crystal  space group  case  method  result
HfSnSeS<sub>3</sub>  -  2D slab, +1% uniaxial strain along a shortest lattice vector  DFT (PBE)  workfunction 6.44 eV
SiO<sub>2</sub>  P6<sub>2</sub>22  -  SevenNet-l3i5 (machine-learned potential)  total-energy difference E − E_C2/c 8.40 meV/atom